With MS-B86bl, we obtain for InCu2 (space group C2/m, monoclinic) (remark: doubtful: it includes the strain energy of another functional's geometry) an energy relative to the P63/mmc structure of -12.35 meV/atom.
Calculations on SnCu2SiCl12 (space group P-1, triclinic) with LDA+U yield a largest spin moment on one atom of 0.488 μB.
With PBEsol, we obtain for Ni7Pt (space group P-6m2, hexagonal) a lattice constant a of 5.003 Å, a lattice constant c of 4.095 Å, a density of 11.33 g/cm³ and a mean distance to the nearest neighbour of 2.475 Å.
With PET-OMat-S+D3(BJ) (machine-learned potential), we obtain for GaTlSSe (space group P6_3mc, hexagonal) (uniaxial [11-20] strain of +3.6%) a volume of 26.0 Å³ per atom.